Simulation summary

compound & space group & functional & result \\
\hline
C12H8CuN4O2 & P21 & r2SCAN+rVV10 shifted to the HSE06 gap & refractive index at 589 nm (along b) 1.73; refractive index at 589 nm (at 52° from a) 1.74; refractive index at 589 nm (at 32° from c) 2.03 \\
monoclinic YScPt$_{2}$Sb$_{2}$ & No. 6 & r2SCAN shifted to the HSE06 gap & refractive index at 589 nm (at 33° from c) 4.79; refractive index at 589 nm (at 13° from a) 4.82; refractive index at 589 nm (along b) 4.82 \\
orthorhombic U$_{2}$O(PO$_{4}$)$_{2}$ & No. 64 & r2SCAN+U shifted to the HSE06 gap & refractive index at 589 nm (along a) 1.70; refractive index at 589 nm (along b) 1.80; refractive index at 589 nm (along c) 1.75 \\
monoclinic Tl$_{3}$Bi$_{2}$NpS$_{6}$ & No. 12 & r2SCAN+rVV10 shifted to the HSE06 gap & refractive index at 589 nm (nearly perpendicular to the ab plane) 3.46; refractive index at 589 nm (at 7° from a) 3.50; refractive index at 589 nm (along b) 3.55 \\
triclinic C$_{17}$H$_{12}$N$_{2}$O & No. 2 & r2SCAN+rVV10 shifted to the HSE06 gap & refractive index at 589 nm (nearly perpendicular to the bc plane) 1.72; refractive index at 589 nm (at 47° from b) 1.84; refractive index at 589 nm (at 36° from c) 2.56 \\
monoclinic K$_{2}$MoO$_{2}$(P$_{2}$O$_{7}$) & No. 15 & r2SCAN shifted to the HSE06 gap & refractive index at 589 nm (at 27° from c) 1.73; refractive index at 589 nm (along b) 1.74; refractive index at 589 nm (at 18° from a) 1.75 \\
tetragonal SrHg$_{2}$F$_{8}$ & No. 97 & r2SCAN shifted to the HSE06 gap & refractive index at 589 nm (across c) 1.77; refractive index at 589 nm (along c) 1.95 \\
monoclinic K$_{2}$CeAcO$_{4}$ & No. 10 & r2SCAN+U shifted to the HSE06 gap & refractive index at 589 nm (perpendicular to the ab plane) 1.80; refractive index at 589 nm (along b) 1.88; refractive index at 589 nm (along a) 1.89 \\
NpCCl & C2/m & r2SCAN+rVV10 shifted to the HSE06 gap & refractive index at 589 nm (along b) 2.68; refractive index at 589 nm (at 12° from c) 2.48; refractive index at 589 nm (at 16° from a) 4.20 \\
CsSi2BO6 & I41/acd & r2SCAN shifted to the HSE06 gap & refractive index at 589 nm (across c) 1.59; refractive index at 589 nm (along c) 1.60 \\
ZnAu2F8 & P4/mcc & r2SCAN shifted to the HSE06 gap & refractive index at 589 nm (across c) 1.69; refractive index at 589 nm (along c) 1.81 \\
KCoS2 & P-3m1 & r2SCAN shifted to the HSE06 gap & refractive index at 589 nm (across c) 3.25; refractive index at 589 nm (along c) 2.54 \\
monoclinic CaC$_{2}$O$_{4}$N$_{4}$H$_{6}$ & No. 14 & r2SCAN+rVV10 shifted to the HSE06 gap & refractive index at 589 nm (perpendicular to the bc plane) 1.53; refractive index at 589 nm (along c) 1.66; refractive index at 589 nm (along b) 1.66 \\
Tl2CdSiS4 & I-42m & r2SCAN+rVV10 shifted to the HSE06 gap & refractive index at 589 nm (across c) 2.84; refractive index at 589 nm (along c) 3.03 \\
triclinic Sn$_{2}$GeF$_{6}$ & No. 2 & r2SCAN shifted to the HSE06 gap & refractive index at 589 nm (at 51° from a) 1.82; refractive index at 589 nm (at 13° from b) 1.83; refractive index at 589 nm (at 37° from c) 1.85 \\
Sr5Ga2As6 & Pbam & r2SCAN+rVV10 shifted to the HSE06 gap & refractive index at 589 nm (along a) 3.64; refractive index at 589 nm (along b) 3.56; refractive index at 589 nm (along c) 4.00 \\
CaCN2 & Pnma & r2SCAN shifted to the HSE06 gap & refractive index at 589 nm (along a) 1.83; refractive index at 589 nm (along b) 1.66; refractive index at 589 nm (along c) 2.13 \\
monoclinic PuNd$_2$Ca$_3$N$_6$ & C2/m & r2SCAN shifted to the HSE06 gap & refractive index at 589 nm (along b) 2.89; refractive index at 589 nm (nearly perpendicular to the ab plane) 2.89; refractive index at 589 nm (at 4° from a) 3.22 \\
triclinic CdH$_{10}$C$_{8}$O$_{12}$ & No. 2 & r2SCAN+rVV10 shifted to the HSE06 gap & refractive index at 589 nm (at 43° from b) 1.48; refractive index at 589 nm (at 13° from c) 1.95; refractive index at 589 nm (at 44° from a) 1.98 \\
monoclinic Rb$_{3}$Bi$_{2}$InS$_{6}$ & No. 12 & r2SCAN+rVV10 shifted to the HSE06 gap & refractive index at 589 nm (perpendicular to the ab plane) 2.61; refractive index at 589 nm (along a) 2.92; refractive index at 589 nm (along b) 2.92 \\
hexagonal Mg(SH)I & No. 186 & r2SCAN+rVV10 shifted to the HSE06 gap & refractive index at 589 nm (across c) 2.08; refractive index at 589 nm (along c) 2.07 \\
trigonal BaAlNpO$_{6}$ & No. 149 & r2SCAN shifted to the HSE06 gap with spin–orbit coupling & refractive index at 589 nm (across c) 2.14; refractive index at 589 nm (along c) 1.99 \\
FrGaS2 & C2/c & r2SCAN+rVV10 shifted to the HSE06 gap & refractive index at 589 nm (perpendicular to the bc plane) 2.03; refractive index at 589 nm (along b) 2.03; refractive index at 589 nm (along c) 2.15 \\
monoclinic Cd$_{2}$TcBr$_{8}$ & No. 12 & r2SCAN+rVV10 shifted to the HSE06 gap & refractive index at 589 nm (at 19° from a) 2.31; refractive index at 589 nm (at 3° from b) 2.35; refractive index at 589 nm (at 19° from c) 2.41 \\